the reaction Hf(NH2)I3* → Hf(NH2)I2* + I* on Hf/N-terminated HfN(100) by rev-vdW-DF2 => breaking Hf-I bond distance at the TS 4.14 angstrom, magnitude of the imaginary frequency at the transition state in the rigid-slab approximation 24 cm⁻¹, net Bader charge of the adsorbate at the transition state -0.98 e, ZPE difference between transition state and initial state -0.01 eV